DFT results

compound, space group, case, method, remark, result
zinc blende CSi, -, "Mn(Si) center, charge state +1, 2 unpaired electrons, free-carrier scattering neglected", HSE06 (partly with r2SCAN force constants) + T-matrix and Boltzmann transport, "the same calculation in r2SCAN missed its lab check on dopants that give free carriers; the defect's scattering is probably a little low; leaves out scattering by the defect's spin or reorientation; may not be converged in the phonon mesh; from a small supercell, whose images affect the defect strongly", defect concentration for a 10% reduction in lattice thermal conductivity at 300 K 5.6e+18 cm^-3; defect concentration for a 50% reduction in lattice thermal conductivity at 300 K 1.1e+20 cm^-3
GaP, F-43m, "Zr on Ga's site at the intrinsic stacking fault on (111), charge +1, relative to its site in the bulk on the polar fault's lower-energy side", r2SCAN (VASP), not checked against measurements; uncertain by about 0.005 eV from the potential step across the fault, "relative energy of the site with local hexagonal stacking 0.4 Å from the fault midplane on the cation-face side -0.151 eV; relative defect energy ΔE at a hexagonal (h) site 2.8 Å from the fault mid-plane towards the anion-polar face -0.079 eV; E_site at d = 3.6 Å from the fault center (cation-face side, cubic layer) -0.086 eV; site energy at 5.9 Å from the fault center toward the anion face (cubic stacking) -0.003 eV; E_site at d = 9.9 Å from the fault center (cation-face side, cubic layer) 0.002 eV"